Simulation summary

formula	space group	system	functional	remark	result
Si	-	defect pair of a S substitutional and Ni in an interstitial position, charge 0, atom: S with 1 Ni at 2.17 Å and 3 Si at 2.22 to 2.37 Å, part of the defect	r2SCAN ΔSCF	such values missed their lab check, which had only other elements; one k-point can split like atoms by about 0.3 eV	initial-state part of the S 2p shift (relative to S on Si's site at charge 0) -0.34 eV
Ce-doped Zn2SnO4 (P4122), 6.25% Ce_Zn, 1.5×10²¹ cm⁻³	-	periodic array of neutral dopants, site beside 4 O, at the undoped r2SCAN lattice, site symmetry 2, no spin-orbit coupling	r2SCAN meta-GGA	the same calculation in HSE06 missed its lab check	computed change in the band gap on doping (between the host-like band edges) 0.149 eV
Ga-Zn-O in the amorphous phase (Ga:Zn at. ratio 1:2)	-	O atom (bonded to 1 Ga and 3 Zn at 1.83 to 2.11 Å), defect-free, quenched sample 3	r2SCAN with semicore states	such values missed their lab check; a learned potential made the glass	quadrupole coupling C_Q of ¹⁷O -2.69 MHz
GaP	F-43m, cubic	Ga primary knock-on atom (PKA), bonded to 4 P, 144-atom cell at 0 K, kicked about 3° off [111], 3° from pointing at a bonded neighbour, on a line that passes 0.1 Å from the P atom 2.4 Å ahead	r2SCAN molecular dynamics	not checked against measurements	threshold displacement energy (for any lasting damage) 13.7 eV; threshold displacement energy (for a Frenkel pair, not necessarily of the struck atom) 13.7 eV
SiO2(101) (α-cristobalite, 4.9 single silanols/nm²)	-	band of the O-H stretch of weakly hydrogen-bonded OH bonded to Si (the lower in wavenumber of 2 such; one mode per cell) at the reacting site before the step O-HfI3* + H2O → O-HfI2(OH)* + HI (earlier: HfI4 binds at O-H and loses I as HI), 1.6 nm² cell	r2SCAN+rVV10	such values missed their lab check in r2SCAN+rVV10	harmonic wavenumber 3712 cm-1; harmonic wavenumber with D in place of H 2704 cm-1
second intermediate in the aqueous oxidation of the Si-Si bond of Si(OH)3-SiH2BH3⁻ (a cluster model of boron-doped silicon) by peracetic acid	-	3 further explicit waters, etchant at 1 mol/L, multistep oxidation; at this point: adduct	B3LYP-D4/C-PCM	-	Si-Si distance (bond to the leaving group) 2.360 Å
gas-phase dissociative electron attachment e⁻ + Si(OMe)3(Me-amd) → Si(OMe)3⁻ + Me-amd	-	Me-amd: N,N'-dimethylacetamidinato	r2SCAN-D4//ωB97X-D3(BJ)	not checked against measurements	thermochemical threshold energy at 0 K 2.81 eV
S diffusion along the Ir(111)/N-terminated WC-type TaN(0001) coincidence interface	-	matched at 16:13 surface cells, rotated by 13.9°, TaN strained by 2.7% and 2.7%	RPBE	the same calculation in r2SCAN missed its lab check; an idealized interface	energy of the substitutional S above the most stable state of S there 0.00 eV; energy of the pair of substitutional S and a vacancy on Ir sites above the most stable state of S there 0.24 eV; energy of the S interstitial or interstitialcy above the most stable state of S there 0.16 eV
bare (111)-oriented Pt	-	band of the Pt-O stretch of O bonded to Pt and Ru (mixed with the symmetric Pt-O stretch of O bonded to three Pt; 2 modes per cell) at the reacting site after the step RuO4 → RuO3* + O*, 1.1 nm² cell	rev-vdW-DF2	not checked against measurements; the product may have lower forms	infrared intensity (per cell, field normal to the surface) 2.1 km/mol
thermal ALD of MoSi2 on Si-terminated hexagonal MoSi2(10-11) from Mo(N(CH3)2)4, then SiH4, then H2	-	doses: 10 Pa for 2 s then 100 Pa for 10 s then 100 Pa for 10 s, with 5 s purges	a mean-field microkinetic model on optB88-vdW//rev-vdW-DF2 (worse than guessing on published processes)	this model missed its lab check; growth from the precursor alone may be false; the model has no sink for the precursor's carbon, so any that stays limits growth; saturation is unsure, as dense layers rebuild the surface; unlimited, CVD-like growth from an endless supply of gas, off the film's composition, with solid C favoured; not yet steady	net Mo growth per cycle (200 °C) 3000 atoms/nm²; net Si growth per cycle (200 °C) 930 atoms/nm²
short-circuited SrNbO3/KNbO3/SrNbO3 (001) capacitor with a tetragonal P4mm film and SrO-terminated electrodes	-	17 cation planes thick, ending in NbO2, cubic perovskite SrNbO3 strained to fit the film, started as one domain, polarity named as it started	PBEsol with a finer k-mesh on r2SCAN+rVV10 geometries	the same calculation in HSE06 missed its lab check; the film split into two opposed domains, so its polarization and field are only means; sensitive to the k-mesh; carriers spilled into the film in r2SCAN+rVV10, so barriers and fields reflect a pinned band edge, not the interface; rough, as the potential in the film isn't linear	electron barrier (interface that the polarization points away from) -0.42 eV; electron barrier (interface that the polarization points toward) -0.39 eV; hole barrier (interface that the polarization points away from) 1.95 eV; hole barrier (interface that the polarization points toward) 1.91 eV
Au(111) (clean surface)	-	ordered monolayer of the carboxylic acid C7H6O2 (R-COOH → RCOO* + ½ H2, R = phenyl), 4.58 molecules per nm², 2 per cell	optB88-vdW on rev-vdW-DF2 geometries	not checked against measurements; noisy by about 0.05 eV; without the herringbone reconstruction	work function of the uncoated surface 5.50 eV
wurtzite AlN	P63mc	Mg on Al's site next to Sc on Al's site, charge 0, spin 1/2, about Cs symmetry, nucleus: Mg with 4 N at 1.99 to 2.21 Å, part of the defect, 2.21 Å from the atom with the most spin	PBEsol on HSE06 geometries	the isotropic part lacks core polarization	isotropic ²⁵Mg hyperfine coupling a 3.96 MHz; axial ²⁵Mg hyperfine coupling b (A∥ = a + 2b) -1.11 MHz
β-Ga2O3	C2/m, monoclinic	Pb-for-Ga substitution, charge 0, spin 1/2, on the Ga site with 6 O at a mean 2.00 Å, about Cs symmetry, nucleus: Ga with 4 O at 1.81 to 1.85 Å, 3.44 Å from the atom with the most spin, mean of 2 alike	HSE06 hybrid DFT	this charge is never the stable one; the isotropic part lacks core polarization	principal ⁶⁹Ga hyperfine value (smallest in size) 26.0 MHz; principal ⁶⁹Ga hyperfine value (middle in size) 26.2 MHz; principal ⁶⁹Ga hyperfine value (largest in size) 31.9 MHz
gaseous WBrCl4	-	-	ωB97M-V//ωB97X-D3(BJ)	-	ground-state spin multiplicity 2
C	Fd-3m	B on C's site next to O on C's site, charge 0, spin 1/2, about Cs symmetry, nucleus: B with 3 C at 1.56 to 1.58 Å and 1 O at 1.58 Å, part of the defect, 2.81 Å from the atom with the most spin	r2SCAN on HSE06 geometries	in a test radical the isotropic part was over 25% off the all-electron value	isotropic ¹¹B hyperfine coupling a 0.49 MHz; axial ¹¹B hyperfine coupling b (A∥ = a + 2b) 1.18 MHz
Ga_Si near the SiO2/GaN heterointerface on the polar faces	-	5.7 Å into the amorphous SiO2 from interface 2, the N face, (000-1), of GaN against SiO2, at a site bonded to 4 O	HSE06 hybrid DFT	one site in one model; this method missed its lab check	transition level above valence band of GaN (0/-1) 0.58 eV; transition level below conduction band of GaN (0/-1) 2.63 eV; transition level above valence band of amorphous SiO2 (0/-1) 1.61 eV; transition level below conduction band of amorphous SiO2 (0/-1) 5.86 eV
amorphous Zn2SiO4	-	reaction Zn-O + H2 → Zn-H + H-O of one molecule with one Zn-O bond, at one 1.87 Å bond picked as typical, with the attacked Zn bonded to 4 O, and the leaving O to 1 Si and 2 Zn at angles of 111° and 127° to the bond	r2SCAN on r2SCAN+rVV10 geometries	the same calculation in r2SCAN+rVV10 missed its lab check on reaction energies; a learned potential made the glass; the search is unsure in glasses with a metal; reducing the cations instead may be far more favourable	reaction energy (from the free gas and the empty glass, negative if favourable) 1.55 eV
initially bare hexagonal La2O3(0001), after adsorbing 11.6 HCl per nm²	-	reaction HCl(g) → HCl(surface, split or whole), 1.20 nm² cell	rev-vdW-DF2//r2SCAN+rVV10	not checked against measurements; a rebuilt layer, which a real surface needn't reach	mean reaction energy (from zero up to this coverage) -1.83 eV; mean reaction energy (from 7.5 per nm² up to this coverage) -1.49 eV
CCTBA/clean Ta(110)	-	coverage 0.81 per nm², reacted: split into Co2C12H9O6 (on Ta) and H (on Ta), 1 C-H bond opened	r2SCAN+rVV10	this method missed its lab check; other products may be lower	reactive adsorption energy from the gas (negative if exothermic) -13.29 eV
AlCl3* on RuAl(100) (Al-terminated) with 16.7 O per nm² pre-adsorbed	-	1.07 nm² cell	rev-vdW-DF2	the surface itself rearranges; the layer rearranges into a lower form than its reference; it may split as it lands; the layer has a lower arrangement that the search missed	net Bader charge on the adsorbate 0.03 e; work function change on adsorption 0.12 eV; highest harmonic wavenumber of the adsorbate 588 cm-1
AlAs	-	defect pair of an O-for-As substitution and an Al vacancy, in its lowest form at each charge	DD-r2SCAN	not checked against measurements	lowest principal value of the elastic dipole (positive if it expands the crystal) (charge -1, Fermi level at the valence band top) -22.4 eV; middle principal value of the elastic dipole (positive if it expands the crystal) (charge -1, Fermi level at the valence band top) -17.1 eV; highest principal value of the elastic dipole (positive if it expands the crystal) (charge -1, Fermi level at the valence band top) -6.9 eV
the reaction BH3* + Cl* → BH2* + HCl* on Mo(321) precovered with 7.2 Cl per nm²	-	1.11 nm² cell	optB88-vdW//rev-vdW-DF2	the same calculation in rev-vdW-DF2 missed its lab check on clean surfaces' barriers; the layer rearranges into a higher form than its reference, and a lower one may exist	activation barrier from the separately adsorbed reactants 2.23 eV; reverse activation barrier from the separately adsorbed products 0.76 eV
unsaturated Ge bond with Ge_2Si back-bonds near the SiO2/Si0.25Ge0.75(001) interface, Si0.25Ge0.75 being strain-free	-	0.5 Å into the Si0.25Ge0.75 from interface 2, total charge 0, reaction: Ge• + HCl → Ge-Cl + H	r2SCAN meta-GGA	one path at one site in one model; the released atom ends up bonded, not free; the reactants have a lower arrangement; not checked against measurements	energy of the initial state relative to the neutral dangling bond alone and HCl in the gas 0.59 eV
elementary step SiH3N(CH3)2* → N(CH3)2* + SiH3* on the Si-terminated C54-TiSi2(111) slab bearing 4.4 CH3CH(CH3)O species per nm²	-	1.36 nm² cell	rev-vdW-DF2	this method missed its lab check on clean surfaces' barriers; the layer has a lower arrangement that the search missed; the surface itself rearranges; counts from the reactant's rearranged layer; the top may be too high, as its layer is in a higher form than the reactant's; the search may have missed a lower arrangement of the layer	energy of the transition state relative to the gas-phase reactant 2.68 eV
Ga-Zn-O in the amorphous phase (Ga:Zn at. ratio 5:1)	-	O atom (bonded to 2 Ga and 1 Zn; 3.92 Å from the defect) at an O vacancy (charge +2; the missing O was bonded to 3 Ga; nearest metals Ga at 2.2 Å, Ga at 2.5 Å, Ga at 2.6 Å, Ga at 3.1 Å and Zn at 3.1 Å)	r2SCAN meta-GGA	such values missed their lab check; a learned potential made the glass; the sign means little, as η is near 1	quadrupole coupling C_Q of ¹⁷O 3.91 MHz; field-gradient asymmetry η 0.91
MgO	Fm-3m	Tc on Mg's site, charge +1, spin 1, about D4h symmetry, nucleus: O with 1 Tc at 2.05 Å and 5 Mg at 2.14 to 2.19 Å, 2.05 Å from the atom with the most spin, mean of 2 alike	HSE06 hybrid DFT	-	net p spin on the atom (in its PAW sphere) 0.057 electrons
Pca2₁ ZrO2 with 6.25% Sc on cation sites and 3.12% H on anion sites	-	stress-free, one quasi-random Zr30Sc2O62H2 cell, uniform polarization reversal with oxygen crossing the cation planes, through Pbcm	r2SCAN+rVV10	this method missed its lab check; real films switch at far lower fields	intrinsic coercive field from the path's steepest slope (forward) 13.2 MV/cm; intrinsic coercive field from the path's steepest slope (backward) 13.3 MV/cm
Ti2AlC	P6_3/mmc, hexagonal	vacancy-mediated Hf diffusion, on Al's site, paired with a vacancy of Al	PBEsol on r2SCAN geometries	not checked against measurements	solute-vacancy binding energy (positive if they attract) 0.02 eV
polar orthorhombic (Pca21) ZrO2 with N on 3.12% of the anion sites and compensating vacancies on 1.56% of the O sites	-	(001) film at +2% biaxial strain, Zr32O61N2 cell, uniform polarization reversal with oxygen crossing the cation planes, through Pbcm	DFT (PBEsol)	the same calculation in r2SCAN+rVV10 missed its lab check; real films switch at far lower fields	intrinsic coercive field from the path's steepest slope (forward) 16.2 MV/cm; intrinsic coercive field from the path's steepest slope (backward) 14.9 MV/cm
reaction of Sn(CH3)2(OH)-OSn(OH)2CH3 with OH⁻ in water breaking the Sn-O bond (cluster model of a tin-oxo resist)	-	3 further explicit waters, etchant at 1 mol/L, hydrolysis	LC-ωPBE-D3(BJ)/SMD//B3LYP-D4	this method missed its lab check; includes the metal's uptake of water; the metal may hold too few waters; forms with a further bridge, which can be much lower, were left out	Gibbs energy of the reactant complex relative to the separated reactants (25 °C) -23.0 kJ/mol; Gibbs energy of the product complex relative to the separated reactants (25 °C) -16.6 kJ/mol
C-type (bixbyite) In2O3(111) without adsorbates	-	N atom (bonded to 2 C and Hf) of intact adsorbed HfCp(NMe2)3, coverage 0.56 per nm²	r2SCAN+rVV10	at best metastable, as a reacted form is lower	shortest bond length N-C 1.44 Å; longest bond length N-C 1.45 Å; bond length N-Hf 2.04 Å; height above the adsorbate-free surface's top heavy atom 2.1 Å